Simulation summary

ZrTi2VSi4 in Pmmm, at 12 GPa
functional: PET-OMAD-S (machine-learned potential)
volume: 13.5 Å³/atom

Hf$_{2}$ZrMoN$_{4}$ in P4mm, no. 99
functional: PBE
formation energy: -1.36 eV/atom

Ba$_{3}$SeTe$_{2}$ in P$\bar{6}$m2, no. 187
functional: PBEsol
electron effective mass: 0.51 m_e

WS$_{2}$ in P6$_{3}$/mmc, no. 194, +2% axial strain in the [11$\bar{2}$0] direction
functional: PET-OMAD-S+D3(BJ) (machine-learned potential)
energy relative to the unstrained cell: 4.766 meV/atom
uniaxial stress, positive in tension: 4.643 GPa